Simulation summary

With r2SCAN shifted to the HSE06 gap, we obtain for YbYGe2O7 (space group C2) a n (λ = 589 nm, E at 4° to c) of 1.66, a refractive index at 589 nm for light polarized along b of 1.69 and a refractive index at 589 nm for light polarized almost perpendicular to the bc plane of 1.69.

Calculations on Nb₂Cr₃Mn (space group P6₃/mmc) with r²SCAN yield a mean Nb Bader volume of 15.2 Å^3, a mean Cr Bader volume of 13.2 Å^3 and a mean Mn Bader volume of 13.8 Å^3.

Calculations on La₃Pt₄Ge₂Si₂ (space group Immm) with r²SCAN yield a calculated band gap including spin-orbit coupling of 0.00 eV.

With r²SCAN, we obtain for Pd2BiTe (space group Pbcm) a color coordinate L* of 85, a CIELAB a* of 0.00, a b* (CIELAB color) of 8 and a chroma in the CIE L*a*b* colour space of 8.

Calculations on YPdGa₄ (space group Cmcm) with r²SCAN yield a color coordinate L* of 84, a CIELAB a* of 0.00, a b* (CIELAB color) of 1 and a chroma in the CIE L*a*b* colour space of 1.

With r²SCAN, we obtain for Na₂MgRhO₄ (space group P2/m) a principal component of the electric field gradient at the magnesium site of 0.89 ×10²¹ V/m², an asymmetry parameter η of the Mg EFG tensor of 0.77, a Mg quadrupolar coupling constant CQ (absolute value) of 4.28 MHz, a highest NQR transition frequency for Mg of 1.18 MHz, a principal component of the electric field gradient at the rhodium site of -5.98 ×10²¹ V/m² and an asymmetry parameter η of the Rh EFG tensor of 0.81.

Calculations on YZr₂Co₃ (space group P4/mmm) with r²SCAN yield an ε″ (interband, 3 eV) of 17 and an ε″ (interband, 5 eV) of 12.

With r2SCAN+U, we obtain for Sr2FeAl3O8 (space group P21) a d ln μ/d ln V of the magnetic moment μ of 0.02 and a bulk modulus of elasticity of 75.7 GPa.